1. Ta19O20 (I41/amd, #141): r²SCAN elongation of the Wulff shape 1, degree of flatness of the equilibrium particle shape 2.7, surface area fraction of the dominant form on the equilibrium crystal shape 57 %, Wulff-shape surface energy Σγ_hkl A_hkl/ΣA_hkl 1.14 J/m2, E_f of a 5 nm nanoparticle -2.073 eV atom⁻¹, sphericity (Wulff construction) 0.73